Computed values

Formula & Space group & System & Theory & Result \\
\hline
LaScAl2O6 & P-3m1 & +1.5% uniaxial strain along [11-20], other dimensions held & HSE06 hybrid DFT & calculated direct band gap 5.290 eV; median of the optical transition energies 10.79 eV \\
Li4SiGeS6 & Cm & +3% biaxial strain in the (001) plane & r2SCAN meta-GGA & calculated direct band gap 1.717 eV \\
PbHgSSe & P3m1 & - & evGW@r2SCAN & calculated direct band gap 1.494 eV \\
C6Cl4O2 & P2_1/c, No. 14 & at 3 GPa & HSE06+D3(BJ) & calculated direct band gap 2.335 eV; direction-averaged hole mass m_h (harmonic mean) 1.887 m_0 \\